InAs, Mg substitutional on In, in the q = -1 charge state | PBEsol | distance from Mg to As (the 4 nearest As): 2.59 Å
AlAs, Mg substitutional on Al, in the q = -1 charge state | PBEsol | distance from Mg to As (the 4 nearest As): 2.55 Å | stretching force constant between Mg and As (the 4 nearest As): 4.7 eV/Å²